Computed values

ordered Ge0.5Si0.5O2 [C2], uniaxial [100] strain of -1.5% | PBE | calculated lowest direct bandgap: 4.444 eV
Nb2O5 (niobia) [Pbam], uniaxial [010] strain of +1% | HSE06 | calculated band gap: 4.02 eV [lab value: Nb2O5 (phase not stated): band gap 3.4 eV (n-type)]
NbFeS4 [Cmmm] | PBEsol | net spin moment: 0.00 Bohr magnetons per atom
monoclinic HfO2 [P21/c] | r²SCAN | relative energy E_rel (reference: Pca21 structure): -20.63 meV/atom
GaAl2N3 [P3m1] | r²SCAN | lowest optical phonon frequency at Γ (imaginary shown as negative): 153.2 cm⁻¹ | average electronic part of the relative permittivity: 4.604
NiFe2B [I-4], (001) in-plane biaxial strain of +1.5% | SevenNet-l3i5 (machine-learned potential) | energy relative to the unstrained structure: 3.592 meV/atom | direction-averaged in-plane stress σ_ip (positive for tension): 3.997 GPa
ZnMgSn6O8, isolated sheet, isotropic in-plane strain of +2% | HSE06 | calculated lowest direct bandgap: 3.601 eV
Ir4InLiO8 [F-43m] | MACE-MPA-0 (machine-learned potential) | formation energy per atom: -0.92 eV atom⁻¹
La2Ag2Ti3O10 [I4/mmm] | LDA | formation energy per atom: -2.99 eV atom⁻¹
NbTiZr2C2Si2 [Pmm2], (010) in-plane biaxial strain of +1.6% | r²SCAN | V/N: 15.8 A^3/atom
PbNbO3 [Pm-3m] | AM05 | V/N: 13.4 A^3/atom
Cu3GeO4 [Cm] | vdW-DF2 | N(E) within ~0.2 eV of E_F: 0.525 states/eV per atom
rock-salt titanium mononitride [Fm-3m], under biaxial strain of +3% in the (110) plane, other dimensions fixed | MEAM (force field) | energy relative to the unstrained structure: 35.62 meV/atom | direction-averaged in-plane stress σ_ip (positive for tension): 18.45 GPa
ordered Hf0.25Ti0.75Si [Pmm2] | PBE | cell length a: 3.695 Å | b: 7.647 Å | c lattice constant: 4.353 Å | ρ: 5.864 g/cm^3 | mean nearest-neighbour (NN) spacing: 2.639 Å
SiO2 (silicon dioxide) [I41/amd] | PBE | relative energy E_rel (reference: P41212 structure): 181.8 meV/atom
ordered In0.5Ga0.5P [Cm] | GW (G₀W₀@PBEsol) | calculated band gap: 1.72 eV [lab value: In0.5Ga0.5P (phase not stated): band gap 1.8 eV]
TiGeSi2O8 [P3m1] | HSE06 | calculated lowest direct bandgap: 6.290 eV
Mn8Nb6Be15 [Fm-3m] | PBE | cell length a: 10.87 Å
beta-MnNi | AM05+SOC | N(E) within ~0.2 eV of E_F: 0.751 states/eV per atom | largest local spin magnetic moment μ_spin: 3.367 μ_B
Ba2ScNbO6 [Pmm2], +2.4% biaxial strain in the (010) plane, other dimensions held | r²SCAN (remark: doubtful) | CBM effective mass: 1.26 m₀
GaB4N3P2 [R3m] | GFN1-xTB (tight binding) | calculated lowest direct bandgap: 0.790 eV
tetragonal tungsten disilicide, uniaxial [100] strain of -3%, laterally clamped | WC | N(E) within ~0.2 eV of E_F: 0.100 states/eV per atom
rutile titania [P42/mnm] | BLYP | single-crystal elastic constant C33: 447.5 GPa | single-crystal elastic constant C44: 112.4 GPa | Poisson's ratio (Voigt–Reuss–Hill average): 0.272 [lab value: C33 484 GPa (rutile, single crystal, 293 K), C44 124.43 GPa (rutile, single crystal, 298 K), Poisson's ratio 0.28 (rutile)]
α-stannous oxide [P4/nmm], (001) in-plane biaxial strain of +2% | LDA | energy relative to the unstrained structure: 7.110 meV/atom | direction-averaged in-plane stress σ_ip (positive for tension): 3.549 GPa